Simulation summary

The S–La complex (SO–LaHf) in monoclinic hafnium(IV) oxide (space group P21/c) (in its lowest form at each charge) was studied in HSE06 (remark: not checked against measurements), where its relaxation volume of the defect with charge -1, electron chemical potential at the VBM equals 16.5 Å^3, its relaxation volume for q = -1, EF at the CBM equals 16.4 Å^3, its formation energy shift per percent of tensile biaxial (001) strain, q = -1, at EF = EV equals -546 meV/% and its rate of change of formation energy with axial tensile strain, stress applied along [100] only, charge -1, electron chemical potential at the valence band maximum equals -116 meV/%.